Computed values

Crystal & Space group & Case & Method & Remark & Calculated E$_g$ [eV] & experiment \\
\hline
TiTa$_3$C$_4$ & - & film, in (11$\bar{2}$0) orientation,, parent-cubic {110} orientation, with a thickness of about 8 Å & HSE06 & - & 0.00 & - \\
Ga4AlP3Sb2 & Cm & (010) surface, 4.0 Å film & HSEsol+SOC & - & 2.21 & - \\
WSnPtS$_6$ & C2 & - & PBE0 & - & 1.24 & - \\
(010)-oriented Ga$_2$In$_3$P$_3$Sb$_2$ surface & Cm & 4.2 Å slab & r2SCAN & - & 1.85 & - \\
CdV$_2$Br$_6$ & C2/m & - & r2SCAN+D3(BJ) & - & 1.87 & - \\
Sn$_3$Ba & - & film, in (0001) orientation,, thickness t ≈ 8 Å & PBEsol & - & 0.00 & - \\
MoOBrCl$_3$ & P1 & - & r2SCAN+rVV10 & - & 1.12 & - \\
AlAuCa & P$\bar{6}$2m & - & r2SCAN & - & 0.00 & - \\
Au2GaSn2 & Cmc21 & (010) surface, 13.0 Å film & HSE06 & - & 0.00 & - \\
FePtCu2 & P4mm & - & HSE06 & - & 0.00 & - \\
In4GaTe5 & Immm & (010) surface, 12.3 Å film & HSE06 & - & 0.00 & - \\
Ru$_2$SrBaO$_6$ & P6$_3$/mmc & - & r2SCAN & - & 0.00 & - \\
WPtNi & I4mm & (110) surface, 3.8 Å film & vdW-DF-C09 & - & 0.00 & - \\
(11$\bar{2}$0)-oriented HgSrO$_2$ surface & R$\bar{3}$m & 11.5 Å slab & HLE17 & - & 2.54 & - \\
VAu3 & P4/nmm & (110) surface, 4.4 Å film & HSE06 & - & 0.00 & - \\
GaMg$_3$ & - & film, in (111) orientation,, thickness ~12 Å, In replacing the outermost Ga atoms & HISS & - & 0.00 & - \\
NbMo5Pt2 & P-4m2 & - & GAM & - & 0.00 & - \\
arsenic telluride & C2/m & - & HSE06+D3(BJ) & - & 0.35 & As2Te3 (amorphous): optical gap 0.83 eV (298 K, from (αħω)^1/2 extrapolation) \\
(010)-oriented VTi$_2$WC$_4$ surface & C2/m & 6.0 Å slab & HSEsol & - & 0.00 & - \\
(110)-oriented GaZnIrTi surface & F$\bar{4}$3m & 8.6 Å slab & HSE06 & - & 0.00 & - \\
Ru$_5$TaSi$_4$ & - & film, in (101) orientation,, film thickness ~9 Å, plane indexed on the ordered lattice, Ir replacing the outermost Ru atoms & HSE06 & - & 0.00 & - \\
InHBr & C2/m & - & HSE06 & - & 2.51 & - \\
BaAg2Al & P63/mmc & (10-10) surface, 11.9 Å film & HSE03+SOC & - & 0.00 & - \\
HfVAu4 & P4/mmm & (110) surface, 4.9 Å film & PBEsol+DMFT & - & 0.00 & - \\
(100)-oriented Pt$_5$Ti surface & Cmmm & 9.7 Å slab & HSE06 & - & 0.00 & - \\
Hg$_4$CdZnSe$_2$Te$_4$ & C2 & - & HSE06 & - & 1.95 & - \\
dicobalt silicide & P6$_3$/mmc & - & PBEsol & - & 0.00 & Co2Si (Pnma): band gap 0 eV (metallic, no gap) \\
Sr2TeBr2 & P-3m1 & (11-20) surface, 7.1 Å film & TASK & - & 4.08 & - \\
Ga$_2$Ti$_2$Y$_2$B & C2/m & - & LDA & - & 0.00 & - \\
In3Ga2PSb4 & Imm2 & - & HSE06 & doubtful & 0.24 & - \\
CrTaTi & Imma & - & r2SCAN+rVV10 & - & 0.00 & - \\
TaVCo & P4/nbm & - & HSE06 & - & 0.00 & - \\